Within PBEsol, GeGa2O4 (Ama2, #40) is found to have a formation energy of -1.65 eV per atom.

CrGe (P213, #198) (biaxial ε_∥ = +1.5%, (001) plane) was studied in HSE06, where its density of states within about 0.2 eV of the Fermi level equals 0.506 states/eV per atom, its spin polarisation near the Fermi level equals -27.87 % and its largest spin moment on one atom equals 3.616 μB.

CaOCl (C2/m, #12) was studied in rev-vdW-DF2 (remark: doubtful), where its mean electron effective mass equals 1.34 electron masses.

Within r2SCAN, Ta2SiC (P63/mmc) is found to have a bulk modulus of 236 GPa.